compound	symmetry	system	theory	substitution energy [eV]
Co2Al5	P63/mmc	Ti substituting for Al (next to 6 Al and 6 Co), 1 in 20	hybrid DFT (HSE06)	0.20